Calculated properties

crystal, space group, system, method, remark, result
cubic AsB, "F-43m, cubic", "interstitial bromine (Br(i)), in the lowest form on its migration path", DFT (PBEsol), a rival form or path lies close; not checked against measurements, defect relaxation volume in charge state -1 at E_F = E_VBM 26.2 Å³; relaxation volume in charge state -1 with the Fermi level at the conduction band minimum 27.3 Å³
B3 AlAs, -, "defect pair of a beryllium substitutional on aluminum and an arsenic vacancy (Be(Al)–V(As)), in its lowest form at each charge", DD-r2SCAN, not checked against measurements, "defect relaxation volume in charge state +2 at E_F = E_VBM 6.6 Å³; relaxation volume in charge state +2 with the Fermi level at the conduction band minimum 0.8 Å³; dE_f/dε_∥ ((001) biaxial strain, tension positive, charge state +2, E_F = E_VBM) -34 meV/%; strain sensitivity of the defect formation energy under [110] uniaxial tensile stress, signed minimum over orientations (q = +2, Fermi level at VBM) -21 meV/%; max ∂E_form/∂ε for [110] uniaxial stress, tension positive, maximum taken over orientations, charge state q = +2, ε_F = VBM -12 meV/%"
rutile O2Sn, -, "defect pair of an aluminum substitutional on tin and an aluminum substitutional on tin (Al(Sn)–Al(Sn)), in its lowest form at each charge", DFT (r2SCAN), not checked against measurements, defect relaxation volume in charge state -1 at E_F = E_VBM -15.1 Å³; relaxation volume in charge state -1 with the Fermi level at the conduction band minimum -23.7 Å³
4H-CSi, -, "defect pair of a boron substitutional on silicon and a chlorine substitutional on carbon (B(Si)–Cl(C)), in its lowest form at each charge", DFT (r2SCAN), not checked against measurements, "defect relaxation volume in charge state +2 at E_F = E_VBM 3.8 Å³; relaxation volume in charge state +2 with the Fermi level at the conduction band minimum 4.5 Å³; dE_f/dε_∥ ((001) biaxial strain, tension positive, charge state +2, E_F = E_VBM) -194 meV/%; strain sensitivity of the defect formation energy under [100] uniaxial tensile stress, signed minimum over orientations (q = +2, Fermi level at VBM) -98 meV/%; max ∂E_form/∂ε for [100] uniaxial stress, tension positive, maximum taken over orientations, charge state q = +2, ε_F = VBM -37 meV/%"
zinc-blende GaP, F-43m, "Ta on Ga's site, in its lowest form at each charge", hybrid DFT (HSE06), not checked against measurements, "defect relaxation volume in charge state +1 at E_F = E_VBM 8.4 Å³; relaxation volume in charge state +1 with the Fermi level at the conduction band minimum 5.1 Å³; biaxial strain coefficient of the defect formation energy ((001) plane, tensile positive), lowest value over all orientations, charge state +1, Fermi energy at the valence-band edge -65 meV/%; upper bound over defect orientations of the formation energy change per unit tensile biaxial strain in the (001) plane, charge +1, Fermi level at VBM -27 meV/%; strain sensitivity of the defect formation energy under [110] uniaxial tensile stress, signed minimum over orientations (q = +1, Fermi level at VBM) -32 meV/%; max ∂E_form/∂ε for [110] uniaxial stress, tension positive, maximum taken over orientations, charge state q = +1, ε_F = VBM -13 meV/%"
baddeleyite (O2Zr), -, "defect pair of a calcium substitutional on zirconium and a tantalum substitutional on zirconium (Ca(Zr)–Ta(Zr)), in its lowest form at each charge", DD-r2SCAN, not checked against measurements, "defect relaxation volume in charge state -1 at E_F = E_VBM 4.2 Å³; relaxation volume in charge state -1 with the Fermi level at the conduction band minimum 3.8 Å³; dE_f/dε_∥ ((001) biaxial strain, tension positive, charge state -1, E_F = E_VBM) -82 meV/%; slope of defect formation energy vs. tensile strain, uniaxial stress along [100], charge -1, Fermi level at the valence band edge -59 meV/%"
Ti2N, P42/mnm, "interstitial Br, another low site, Br takes a site of N and pushes that atom out, Br next to 6 Ti, host N displaced off the lattice sites, 0.04 Å from the nearest ideal N site", DFT (r2SCAN), "rough, from a coarse k-mesh", V_rel 20.6 Å³
quartz (O2Si), "P3221, trigonal", "defect pair of a zirconium substitutional on silicon and a silicon vacancy (Zr(Si)–V(Si)), in its lowest form at each charge", DD-r2SCAN, not checked against measurements, "relaxation volume in charge state 0 3.0 Å³; strain derivative of the formation energy in charge state 0 under tensile biaxial strain in the (001) plane -59 meV/%; rate of change of the formation energy with uniaxial-stress tensile strain along [100], q = 0, lowest value over orientations -52 meV/%; strain sensitivity of the defect formation energy under [100] uniaxial tensile stress, signed maximum over orientations (q = 0) -12 meV/%"